Computed values

| Formula | Space group | Functional | Remark | Computed band-gap energy [eV] |
|---|---|---|---|---|
| orthorhombic C₁₂H₁₂DyNaO₁₂ | C222₁ | r²SCAN+rVV10 | 4f levels left out | 3.04 |
| elpasolite Cs₂NaEuF₆ | - | HSE06 hybrid DFT | - | 5.21 |